GaMnV (I4mm) / HSE06 / formation energy per atom 0.30 eV/atom
Pt$_{2}$NbTaS$_{6}$Se$_{2}$ (Cm) / rev-vdW-DF2 (remark: doubtful: it includes the strain energy of another functional's geometry) / formation energy per atom -0.70 eV/atom
RhPtNi2Cu4 (Fmm2) / r2SCAN-L (remark: doubtful: it includes the strain energy of another functional's geometry) / formation energy per atom 0.00 eV/atom
Pt9Al2In (P-3m1) / PET-OMat-S (machine-learned potential) / formation energy per atom -0.57 eV/atom
Mg$_{2}$Hg$_{2}$Sr$_{3}$P$_{4}$ (P-3m1) / HSE06 / formation energy per atom -0.79 eV/atom
La4Sc4SeS (C2/m) / HSE06 / formation energy per atom -0.58 eV/atom
ZrHgAg$_{2}$Te$_{4}$ (I-42m) / N12 / formation energy per atom -0.22 eV/atom
Ag$_{2}$Ba$_{2}$SO$_{3}$ (Fmmm) / r²SCAN / formation energy per atom -1.40 eV/atom
AlGa$_{2}$InSb$_{2}$As$_{2}$ (Cm) / r²SCAN / formation energy per atom -0.33 eV/atom
ordered In0.5Al0.25Ga0.25Se (I-42m) / rVV10 / formation energy per atom -0.59 eV/atom
VHfF$_{6}$ (Fm-3m) / SCAN (remark: doubtful: it includes the strain energy of another functional's geometry) / formation energy per atom -3.74 eV/atom
Zr2Pt (Immm) / PBEsol / formation energy per atom -0.73 eV/atom
ordered W$_{0.5}$Mo$_{0.5}$Pt (Pmm2) / RPA@r2SCAN / formation energy per atom -0.33 eV/atom
Os2B3 (P63/mmc) / PBEsol / formation energy per atom -0.27 eV/atom
SrAgSn3 (I4mm) / r²SCAN / formation energy per atom -0.33 eV/atom
AlHf$_{2}$ (I4/mmm) / PBEsol / formation energy per atom -0.25 eV/atom
Sn$_{4}$SrBaAs$_{4}$ (P2/m) / r2SCAN+rVV10 / formation energy per atom -0.66 eV/atom
Ru$_{2}$ScGeP (I4mm) / TM / formation energy per atom -0.81 eV/atom
LaSb2B2N (I4/mmm) / BLYP (remark: doubtful: it includes the strain energy of another functional's geometry) / formation energy per atom -0.06 eV/atom
CdPb$_{2}$S$_{2}$Se (I4/mmm) / SCAN (remark: doubtful: it includes the strain energy of another functional's geometry) / formation energy per atom -0.58 eV/atom
ordered MgS$_{0.6}$Se$_{0.4}$ (I-4m2) / rMS-RPBEl / formation energy per atom -1.35 eV/atom
PdCu$_{2}$Ti$_{3}$ (P4/mmm) / LDA (remark: doubtful: it includes the strain energy of another functional's geometry) / formation energy per atom -0.20 eV/atom
ScSb$_{2}$SeS$_{3}$Br (Cm) / r2SCAN+D3(BJ)-ATM (remark: doubtful: it includes the strain energy of another functional's geometry) / formation energy per atom -1.03 eV/atom
Zn$_{2}$PdLaCa (Imm2) / HSE06 / formation energy per atom -0.52 eV/atom